Simulation summary

| Formula | System | Theory | Remark | Result |
|---|---|---|---|---|
| amorphous In-Ga-O with In:Ga = 1:2 | O atom (bonded to 1 In and 2 Ga; to 1 In and 3 Ga without the defect; 2.80 Å from the defect) at an O vacancy with one H 3.6 Å away (charge -1; as H on metal; the missing O was bonded to 1 In and 2 Ga; the metals nearest to the vacant site are In at 1.5 Å, Ga at 1.7 Å, In at 2.5 Å, Ga at 3.0 Å and Ga at 3.3 Å) | DFT (r2SCAN) | not checked against measurements; a learned potential made the glass; metals trap two of the electrons, and in HSE06 such forms are almost never as stable as charge +1; without the cell's charged background, about 0.2 eV higher per unit of positive charge; with the core hole its sign may differ | initial-state O 1s binding-energy shift (relative to its element's mean in the defect-free film) -0.04 eV; initial-state O 1s binding-energy shift (relative to the same atom without the defect) 0.05 eV |
| amorphous In-Zn-O with In:Zn = 1:3 | O atom (bonded to 1 In and 3 Zn; 3.09 Å from the defect) at an O vacancy (charge +2; the missing O was bonded to 1 In and 3 Zn; nearest metals Zn at 2.3 Å, In at 2.3 Å, Zn at 2.6 Å, Zn at 2.7 Å and Zn at 2.7 Å) | DFT (r2SCAN) | not checked against measurements; a learned potential made the glass; without the cell's charged background, about 0.2 eV higher per unit of positive charge; with the core hole its sign may differ | initial-state O 1s binding-energy shift (relative to its element's mean in the defect-free film) 0.39 eV; initial-state O 1s binding-energy shift (relative to the same atom without the defect) 0.35 eV |
| amorphous In-Ga-Zn-O (In:Ga:Zn = 4:2:3) | O atom (bonded to 2 In and 2 Zn; 2.49 Å from the defect) at an O vacancy with one H 3.5 Å away (charge -1; as H on metal; the missing O was bonded to 3 In and 1 Zn; the metals nearest to the vacant site are In at 1.9 Å, In at 2.2 Å, In at 2.2 Å, In at 2.4 Å and Zn at 2.9 Å) | DFT (r2SCAN) | not checked against measurements; a learned potential made the glass; it may ionize in a larger cell; metals trap two of the electrons, and in HSE06 such forms are almost never as stable as charge +1; without the cell's charged background, about 0.2 eV higher per unit of positive charge; with the core hole its sign may differ | initial-state O 1s binding-energy shift (relative to its element's mean in the defect-free film) -0.60 eV; initial-state O 1s binding-energy shift (relative to the same atom without the defect) -0.09 eV |
| amorphous In-Ga-O with In:Ga = 2:1 | O atom (bonded to 2 In and 1 Ga; 2.45 Å from the defect) at an O vacancy holding one H (charge +1; as H on metal; the missing O was bonded to 2 In and 2 Ga; nearest metals Ga at 2.0 Å, In at 2.0 Å, In at 2.2 Å, Ga at 2.5 Å and Ga at 3.7 Å) | DFT (r2SCAN) | not checked against measurements; a learned potential made the glass; without the cell's charged background, about 0.2 eV higher per unit of positive charge; with the core hole its sign may differ | initial-state O 1s binding-energy shift (relative to its element's mean in the defect-free film) -0.22 eV; initial-state O 1s binding-energy shift (relative to the same atom without the defect) 0.26 eV |
| amorphous In-Ga-Zn-O (In:Ga:Zn = 4:1:1) | O atom (bonded to 4 In; 2.72 Å from the defect) at an O vacancy holding one H (charge -1; as H on metal; the missing O was bonded to 3 In; nearest metals In at 1.4 Å, In at 2.2 Å, In at 2.6 Å, In at 3.6 Å and Ga at 3.8 Å) | DFT (r2SCAN) | not checked against measurements; a learned potential made the glass; metals trap two of the electrons, and in HSE06 such forms are almost never as stable as charge +1; includes a lasting rearrangement of the glass; without the cell's charged background, about 0.2 eV higher per unit of positive charge; with the core hole its sign may differ | initial-state O 1s binding-energy shift (relative to its element's mean in the defect-free film) -0.34 eV; initial-state O 1s binding-energy shift (relative to the same atom without the defect) 0.04 eV |
| amorphous Ga-Zn-O with Ga:Zn = 5:1 | O atom (bonded to 3 Ga and 1 Zn; to 2 Ga and 1 Zn without the defect; 2.48 Å from the defect) at an O vacancy (charge 0; the missing O was bonded to 2 Ga and 1 Zn; nearest metals Ga at 1.3 Å, Zn at 1.8 Å, Ga at 2.4 Å, Ga at 2.9 Å and Zn at 3.5 Å) | DFT (r2SCAN) | not checked against measurements; a learned potential made the glass; with the core hole its sign may differ | initial-state O 1s binding-energy shift (relative to its element's mean in the defect-free film) 0.03 eV; initial-state O 1s binding-energy shift (relative to the same atom without the defect) 0.17 eV |
| amorphous In-Ga-Zn-O (In:Ga:Zn = 1:1:2) | O atom (bonded to 2 In and 2 Zn; 3.96 Å from the defect) at interstitial H (charge -1; as H on metal; nearest metals Zn at 1.6 Å, In at 1.9 Å, Ga at 2.5 Å, Ga at 3.0 Å and Ga at 3.4 Å) | DFT (r2SCAN) | not checked against measurements; a learned potential made the glass; usually not the lowest form at this charge; includes a lasting rearrangement of the glass; without the cell's charged background, about 0.2 eV higher per unit of positive charge; with the core hole its sign may differ | initial-state O 1s binding-energy shift (relative to its element's mean in the defect-free film) -0.07 eV; initial-state O 1s binding-energy shift (relative to the same atom without the defect) -0.07 eV |
| amorphous In-Zn oxide (In:Zn = 5:1) | O atom (bonded to 3 In; 3.10 Å from the defect) at an O vacancy (charge +2; the missing O was bonded to 3 In; nearest metals In at 2.5 Å, In at 2.6 Å, In at 2.6 Å, In at 3.4 Å and In at 3.4 Å) | DFT (r2SCAN) | not checked against measurements; a learned potential made the glass; without the cell's charged background, about 0.2 eV higher per unit of positive charge; with the core hole its sign may differ | initial-state O 1s binding-energy shift (relative to its element's mean in the defect-free film) -0.15 eV; initial-state O 1s binding-energy shift (relative to the same atom without the defect) 0.18 eV |
| amorphous In-Zn-O with In:Zn = 1:2 | O atom (bonded to 2 In and 2 Zn; to 2 In and 3 Zn without the defect; 3.41 Å from the defect) at an O vacancy holding two H (charge 0; as two H on metals; the missing O was bonded to 2 In and 2 Zn; nearest metals In at 2.1 Å, Zn at 2.2 Å, Zn at 2.4 Å, In at 2.8 Å and Zn at 3.0 Å) | DFT (r2SCAN) | not checked against measurements; a learned potential made the glass; includes a lasting rearrangement of the glass; with the core hole its sign may differ | initial-state O 1s binding-energy shift (relative to its element's mean in the defect-free film) -0.23 eV; initial-state O 1s binding-energy shift (relative to the same atom without the defect) 0.12 eV |
| amorphous Ga-Zn-O with Ga:Zn = 1:2 | O atom (bonded to 4 Zn; to 5 Zn without the defect; 2.90 Å from the defect) at an O vacancy with one H 2.4 Å away (charge -1; as H on metal; the missing O was bonded to 1 Ga and 3 Zn; the metals nearest to the vacant site are Zn at 1.6 Å, Ga at 1.8 Å, Zn at 2.0 Å, Zn at 2.5 Å and Zn at 3.5 Å) | DFT (r2SCAN) | not checked against measurements; a learned potential made the glass; metals trap two of the electrons, and in HSE06 such forms are almost never as stable as charge +1; without the cell's charged background, about 0.2 eV higher per unit of positive charge; with the core hole its sign may differ | initial-state O 1s binding-energy shift (relative to its element's mean in the defect-free film) 0.18 eV; initial-state O 1s binding-energy shift (relative to the same atom without the defect) -0.07 eV |
| amorphous In-Zn-O with In:Zn = 2:1 | O atom (bonded to 4 In; 2.74 Å from the defect) at an O vacancy (charge +2; the missing O was bonded to 3 In; nearest metals In at 2.0 Å, In at 2.5 Å, In at 3.4 Å, In at 3.5 Å and In at 3.7 Å) | DFT (r2SCAN) | not checked against measurements; a learned potential made the glass; without the cell's charged background, about 0.2 eV higher per unit of positive charge; with the core hole its sign may differ | initial-state O 1s binding-energy shift (relative to its element's mean in the defect-free film) 0.35 eV; initial-state O 1s binding-energy shift (relative to the same atom without the defect) 0.20 eV |
| amorphous In-Ga-Zn-O (In:Ga:Zn = 1:3:6) | O atom (neighbours Zn at 1.97 Å (which has 4 O), Zn at 2.04 Å (4 O), In at 2.09 Å (5 O), In at 2.33 Å (6 O); 2.45 Å from the defect) at an O vacancy (charge 0; the missing O was bonded to 1 Ga and 3 Zn; nearest metals Ga at 1.4 Å, Zn at 1.7 Å, Zn at 1.8 Å, Zn at 2.5 Å and Zn at 3.5 Å) | DFT (r2SCAN) | not checked against measurements; a learned potential made the glass; with the core hole its sign may differ | initial-state O 1s binding-energy shift (relative to its element's mean in the defect-free film) 0.31 eV; initial-state O 1s binding-energy shift (relative to the same atom without the defect) 0.39 eV |
| amorphous In-Ga-Zn-O (In:Ga:Zn = 3:1:2) | O atom (bonded to 3 In and 2 Zn; 3.95 Å from the defect) at an O vacancy holding two H (charge 0; as two H on metals; the missing O was bonded to 1 In and 2 Zn; nearest metals Zn at 2.0 Å, In at 2.0 Å, Zn at 2.3 Å, In at 3.2 Å and Ga at 3.5 Å) | DFT (r2SCAN) | not checked against measurements; a learned potential made the glass; with the core hole its sign may differ | initial-state O 1s binding-energy shift (relative to its element's mean in the defect-free film) 0.07 eV; initial-state O 1s binding-energy shift (relative to the same atom without the defect) -0.07 eV |
| amorphous In-Ga-O with In:Ga = 1:1 | O atom (bonded to 1 In and 2 Ga; 3.79 Å from the defect) at interstitial H (charge -1; as H on metal; nearest metals In at 1.8 Å, In at 2.2 Å, In at 2.5 Å, Ga at 3.0 Å and Ga at 3.2 Å) | DFT (r2SCAN) | not checked against measurements; a learned potential made the glass; usually not the lowest form at this charge; without the cell's charged background, about 0.2 eV higher per unit of positive charge; with the core hole its sign may differ | initial-state O 1s binding-energy shift (relative to its element's mean in the defect-free film) 0.20 eV; initial-state O 1s binding-energy shift (relative to the same atom without the defect) -0.16 eV |
| amorphous In-Ga-O with In:Ga = 1:5 | O atom (bonded to 3 Ga; 3.56 Å from the defect) at interstitial H (charge -1; as a hydroxyl; nearest metals Ga at 2.4 Å, Ga at 2.5 Å, Ga at 2.5 Å, Ga at 2.7 Å and Ga at 2.8 Å) | DFT (r2SCAN) | not checked against measurements; a learned potential made the glass; metals trap two of the electrons, and in HSE06 such forms are almost never as stable as charge +1; without the cell's charged background, about 0.2 eV higher per unit of positive charge; with the core hole its sign may differ | initial-state O 1s binding-energy shift (relative to its element's mean in the defect-free film) -0.33 eV; initial-state O 1s binding-energy shift (relative to the same atom without the defect) 0.15 eV |
| amorphous Ga-Zn-O with Ga:Zn = 2:1 | O atom (bonded to 2 Ga and 1 Zn; 3.32 Å from the defect) at an O vacancy (charge 0; the missing O was bonded to 2 Ga and 1 Zn; nearest metals Zn at 1.3 Å, Ga at 1.6 Å, Ga at 2.8 Å, Ga at 3.2 Å and Ga at 3.5 Å) | DFT (r2SCAN) | not checked against measurements; a learned potential made the glass; includes a lasting rearrangement of the glass; with the core hole its sign may differ | initial-state O 1s binding-energy shift (relative to its element's mean in the defect-free film) 0.08 eV; initial-state O 1s binding-energy shift (relative to the same atom without the defect) 0.01 eV |
| amorphous In-Ga-Zn-O (In:Ga:Zn = 2:1:1) | O atom (bonded to 1 In and 2 Ga; to 2 In and 2 Ga without the defect; 2.92 Å from the defect) at an O vacancy (charge +2; the missing O was bonded to 2 Ga and 1 Zn; nearest metals Ga at 1.8 Å, Zn at 1.9 Å, Ga at 2.7 Å, Ga at 2.7 Å and Ga at 3.4 Å) | DFT (r2SCAN) | not checked against measurements; a learned potential made the glass; without the cell's charged background, about 0.2 eV higher per unit of positive charge; with the core hole its sign may differ | initial-state O 1s binding-energy shift (relative to its element's mean in the defect-free film) 0.84 eV; initial-state O 1s binding-energy shift (relative to the same atom without the defect) -0.06 eV |
| amorphous Ga-Zn-O with Ga:Zn = 1:1 | O atom (bonded to 2 Ga and 2 Zn; to 2 Ga and 1 Zn without the defect; 2.68 Å from the defect) at an O vacancy holding two H (charge +2; as one H on metal and a hydroxyl; the missing O was bonded to 2 Ga and 1 Zn; nearest metals Zn at 1.7 Å, Ga at 1.8 Å, Ga at 3.0 Å, Ga at 3.1 Å and Ga at 3.6 Å) | DFT (r2SCAN) | not checked against measurements; a learned potential made the glass; includes a lasting rearrangement of the glass; without the cell's charged background, about 0.2 eV higher per unit of positive charge; with the core hole its sign may differ | initial-state O 1s binding-energy shift (relative to its element's mean in the defect-free film) 0.89 eV; initial-state O 1s binding-energy shift (relative to the same atom without the defect) 1.15 eV |
| amorphous In-Ga-Zn-O (In:Ga:Zn = 1:2:1) | O atom (bonded to 3 Ga and 1 Zn; 3.06 Å from the defect) at an O vacancy (charge +2; the missing O was bonded to 2 Ga and 1 Zn; nearest metals Ga at 2.5 Å, Zn at 2.7 Å, Ga at 2.7 Å, Ga at 2.9 Å and Ga at 3.1 Å) | DFT (r2SCAN) | not checked against measurements; a learned potential made the glass; without the cell's charged background, about 0.2 eV higher per unit of positive charge; with the core hole its sign may differ | initial-state O 1s binding-energy shift (relative to its element's mean in the defect-free film) 0.81 eV; initial-state O 1s binding-energy shift (relative to the same atom without the defect) 0.22 eV |
| amorphous Ga-Zn-O with Ga:Zn = 1:5 | O atom (bonded to 4 Zn; 2.87 Å from the defect) at an O vacancy (charge 0; the missing O was bonded to 4 Zn; nearest metals Zn at 1.6 Å, Zn at 1.7 Å, Zn at 1.7 Å, Zn at 2.0 Å and Zn at 3.1 Å) | DFT (r2SCAN) | not checked against measurements; a learned potential made the glass; with the core hole its sign may differ | initial-state O 1s binding-energy shift (relative to its element's mean in the defect-free film) 0.03 eV; initial-state O 1s binding-energy shift (relative to the same atom without the defect) 0.00 eV |
| amorphous In-Ga-Zn-O (In:Ga:Zn = 3:2:1) | O atom (bonded to 3 Ga and 1 Zn; 2.68 Å from the defect) at interstitial H (charge -1; as H on metal; nearest metals In at 1.8 Å, Ga at 2.0 Å, Zn at 2.0 Å, Ga at 2.8 Å and Ga at 3.1 Å) | DFT (r2SCAN) | not checked against measurements; a learned potential made the glass; usually not the lowest form at this charge; without the cell's charged background, about 0.2 eV higher per unit of positive charge; with the core hole its sign may differ | initial-state O 1s binding-energy shift (relative to its element's mean in the defect-free film) 0.80 eV; initial-state O 1s binding-energy shift (relative to the same atom without the defect) 0.36 eV |
| amorphous In-Ga-Zn-O (In:Ga:Zn = 1:1:4) | O atom (bonded to 2 In and 2 Zn; 2.75 Å from the defect) at an O vacancy holding one H (charge -1; as H on metal; the missing O was bonded to 1 Ga and 2 Zn; nearest metals Zn at 1.4 Å, Ga at 1.8 Å, Zn at 2.0 Å, Zn at 3.4 Å and In at 3.6 Å) | DFT (r2SCAN) | not checked against measurements; a learned potential made the glass; it may ionize in a larger cell; metals trap two of the electrons, and in HSE06 such forms are almost never as stable as charge +1; without the cell's charged background, about 0.2 eV higher per unit of positive charge; with the core hole its sign may differ | initial-state O 1s binding-energy shift (relative to its element's mean in the defect-free film) 0.12 eV; initial-state O 1s binding-energy shift (relative to the same atom without the defect) 0.00 eV |
| amorphous In-Ga-Zn oxide (In:Ga:Zn = 3:1:1) | O atom (neighbours In at 2.14 Å (which has 6 O), In at 2.20 Å (6 O), In at 2.20 Å (5 O), In at 2.24 Å (6 O)), defect-free, quenched sample 6 | DFT (r2SCAN) | not checked against measurements; a learned potential made the glass | initial-state O 1s binding-energy shift (relative to its element's mean in the defect-free film) 0.42 eV |
| amorphous In-Ga oxide (In:Ga = 3:1) | O atom (bonded to 2 In and 2 Ga; 3.59 Å from the defect) at an O vacancy holding two H (charge +2; as one H on metal and a hydroxyl; the missing O was bonded to 2 In and 2 Ga; nearest metals Ga at 1.8 Å, In at 2.4 Å, Ga at 2.4 Å, In at 2.4 Å and Ga at 3.4 Å) | DFT (r2SCAN) | not checked against measurements; a learned potential made the glass; without the cell's charged background, about 0.2 eV higher per unit of positive charge; with the core hole its sign may differ | initial-state O 1s binding-energy shift (relative to its element's mean in the defect-free film) 0.32 eV; initial-state O 1s binding-energy shift (relative to the same atom without the defect) 0.07 eV |
| amorphous In-Ga-Zn-O (In:Ga:Zn = 2:1:3) | O atom (bonded to 4 In; 3.20 Å from the defect) at an O vacancy (charge +2; the missing O was bonded to 3 In and 1 Zn; nearest metals Zn at 2.1 Å, In at 2.2 Å, In at 2.4 Å, In at 2.6 Å and In at 3.5 Å) | DFT (r2SCAN) | not checked against measurements; a learned potential made the glass; includes a lasting rearrangement of the glass; without the cell's charged background, about 0.2 eV higher per unit of positive charge; with the core hole its sign may differ | initial-state O 1s binding-energy shift (relative to its element's mean in the defect-free film) 0.56 eV; initial-state O 1s binding-energy shift (relative to the same atom without the defect) 0.33 eV |
| amorphous In-Ga-Zn oxide (In:Ga:Zn = 10:1:1) | O atom (bonded to 2 In and 2 Zn; 3.53 Å from the defect) at an O vacancy with one H 2.1 Å away (charge -1; as H on metal; the missing O was bonded to 3 In and 1 Zn; the metals nearest to the vacant site are In at 1.6 Å, In at 1.8 Å, Zn at 2.4 Å, In at 2.8 Å and In at 3.5 Å) | DFT (r2SCAN) | not checked against measurements; a learned potential made the glass; it may ionize in a larger cell; metals trap two of the electrons, and in HSE06 such forms are almost never as stable as charge +1; without the cell's charged background, about 0.2 eV higher per unit of positive charge; with the core hole its sign may differ | initial-state O 1s binding-energy shift (relative to its element's mean in the defect-free film) 0.03 eV; initial-state O 1s binding-energy shift (relative to the same atom without the defect) 0.05 eV |
| amorphous In-Zn-O with In:Zn = 1:5 | O atom (bonded to 4 Zn; 2.86 Å from the defect) at an O vacancy holding one H (charge +1; as H on metal; the missing O was bonded to 2 In and 2 Zn; nearest metals Zn at 2.0 Å, In at 2.2 Å, Zn at 2.3 Å, In at 2.4 Å and In at 2.8 Å) | DFT (r2SCAN) | not checked against measurements; a learned potential made the glass; without the cell's charged background, about 0.2 eV higher per unit of positive charge; with the core hole its sign may differ | initial-state O 1s binding-energy shift (relative to its element's mean in the defect-free film) 0.20 eV; initial-state O 1s binding-energy shift (relative to the same atom without the defect) 0.27 eV |
| amorphous Ga2O3 | O atom (bonded to 3 Ga; 2.82 Å from the defect) at interstitial H (charge +1; as a hydroxyl; nearest metals Ga at 2.4 Å, Ga at 2.5 Å, Ga at 2.8 Å, Ga at 3.0 Å and Ga at 3.1 Å) | DFT (r2SCAN) | not checked against measurements; a learned potential made the glass; includes a lasting rearrangement of the glass; without the cell's charged background, about 0.2 eV higher per unit of positive charge; with the core hole its sign may differ | initial-state O 1s binding-energy shift (relative to its element's mean in the defect-free film) 0.22 eV; initial-state O 1s binding-energy shift (relative to the same atom without the defect) 0.74 eV |
| amorphous In-Ga-Zn-O (In:Ga:Zn = 1:3:2) | O atom (bonded to 1 In and 2 Ga; 3.04 Å from the defect) at an O vacancy holding one H (charge +1; as H on metal; the missing O was bonded to 2 In and 1 Ga; nearest metals In at 1.9 Å, In at 2.1 Å, Ga at 2.8 Å, Zn at 3.3 Å and Ga at 3.4 Å) | DFT (r2SCAN) | not checked against measurements; a learned potential made the glass; without the cell's charged background, about 0.2 eV higher per unit of positive charge; with the core hole its sign may differ | initial-state O 1s binding-energy shift (relative to its element's mean in the defect-free film) 0.09 eV; initial-state O 1s binding-energy shift (relative to the same atom without the defect) 0.05 eV |
| amorphous In-Ga-Zn oxide (In:Ga:Zn = 5:1:6) | O atom (bonded to 3 In and 2 Zn; 2.65 Å from the defect) at an O vacancy (charge +2; the missing O was bonded to 1 In, 1 Ga and 2 Zn; nearest metals Zn at 1.9 Å, Zn at 2.2 Å, Ga at 2.4 Å, In at 2.6 Å and Zn at 3.1 Å) | DFT (r2SCAN) | not checked against measurements; a learned potential made the glass; without the cell's charged background, about 0.2 eV higher per unit of positive charge; with the core hole its sign may differ | initial-state O 1s binding-energy shift (relative to its element's mean in the defect-free film) -0.03 eV; initial-state O 1s binding-energy shift (relative to the same atom without the defect) 0.25 eV |
| amorphous InGaZnO4 with a low mass density of 5.24 g cm⁻³ | O atom (bonded to 2 In and 2 Zn; 3.05 Å from the defect) at an O vacancy with one H 2.8 Å away (charge -1; as H on metal; the missing O was bonded to 2 Ga and 2 Zn; the metals nearest to the vacant site are Ga at 1.5 Å, Ga at 1.6 Å, Zn at 2.5 Å, Zn at 2.8 Å and Ga at 3.6 Å) | DFT (r2SCAN) | not checked against measurements; a learned potential made the glass; metals trap two of the electrons, and in HSE06 such forms are almost never as stable as charge +1; without the cell's charged background, about 0.2 eV higher per unit of positive charge; with the core hole its sign may differ | initial-state O 1s binding-energy shift (relative to its element's mean in the defect-free film) -0.21 eV; initial-state O 1s binding-energy shift (relative to the same atom without the defect) -0.06 eV |